Cd3 Hg2 S4 Se1(11-20) surface (R3m, no. 160), 6.4 Å thick layer / GGA-PBE / electron affinity 4.44 eV
monoclinic InGaO3(001) surface (C2/m, no. 12), 11.8 Å thick layer / PBE+D3(BJ) (remark: doubtful: it includes the strain energy of another functional's geometry) / surface energy per unit area 1.61 J m⁻²
As1 P1 Pd2 Sr1 (I4mm, no. 107) / vdW-DF-cx / density of electronic states g(E) within roughly 0.4 eV on either side of the Fermi level 0.422 states/eV per atom
S1 Se1 Sn1, S_Sn^{0} (next to 2 S and 4 Se) in a sheet, 36 atoms per supercell / HSE06@PBE / electron affinity 5.14 eV
In1 N3 Sc2 (Immm, no. 71), C_N (site 1 of 2), site fraction 1/15 / r²SCAN+D3(BJ) (remark: doubtful: it includes the strain energy of another functional's geometry) / ΔE_sub 4.03 eV
ordered Zr0.5Ti0.5O2(010) surface (Pc, no. 7), 4.9 Å thick layer / LDA / electron affinity 4.67 eV
ordered Sb2Se1.5Te1.5 (Pm, no. 6) / PET-OMat-S+D3(BJ) (machine-learned potential) / shear modulus (VRH average) 11.16 GPa / E_Hill 29.48 GPa / Poisson's ratio (Voigt–Reuss–Hill average) 0.321
Hf5 Zr1(11-20) surface (P-6m2, no. 187), 4.7 Å thick layer / GGA-PBEsol / average distance from each atom to its closest neighbor 2.949 Å / slab thickness between the outermost nuclei 3.010 Å / minimum interatomic distance 2.925 Å
Al2 As1 In2 P3 (Cm, no. 8), V_In^{0} (site 2 of 2), +0.5% biaxial strain in the (001) plane of the ordered structure, 48-atom supercell, referenced to the pure elements / GGA-PBE (remark: doubtful: it includes the strain energy of another functional's geometry) / formation energy 3.91 eV
ordered GaP0.5As0.5(11-20) surface (P3m1, no. 156), 5.9 Å thick layer / SevenNet-0 (machine-learned potential) / surface energy per unit area 0.58 J m⁻²
rutile VO2 (P42/mnm) / r²SCAN / a-axis length 4.544 Å / c 2.837 Å / crystallographic density Dx 4.702 g/cm^3 / average distance from each atom to its closest neighbor 1.914 Å / minimum interatomic distance 1.914 Å [observed: a = 4.551, c = 2.851 Å (rutile type), density 4.65 g/cm³ (C4 (rutile type))]
ordered Ga0.5Al0.5N(11-20) surface (P3m1, no. 156), 7.9 Å thick layer / HSE06@PBE / ionization energy 6.59 eV